First-principles data

DD-PBE0 on HSE06 geometries run on diamond cubic silicon (Fd-3m, no. 227), Pt(Si)–Ga(Si), charge 0, spin 1/2, about Cs symmetry, nucleus: Si with 4 Si at 2.35 to 2.36 Å, 3.95 Å from the atom with the most spin, mean of 2 alike finished: net spin on the atom (in its Voronoi cell) = 0.037 electrons
r²SCAN+rVV10 run on wurtzite-phase ZnO(0001) film with top and bottom RhAl(110) electrodes shorted together, abrupt single-domain model, 8 cation planes across the film, CsCl-type RhAl lattice-matched to the film by strain, polarization pointing toward higher plane numbers (remark: not checked against measurements; the electrode is strained by up to 6.0%) finished: out-of-plane polar cation-anion offset in cation plane 7 = 0.65 Å, out-of-plane polar cation-anion offset in cation plane 8 = 0.71 Å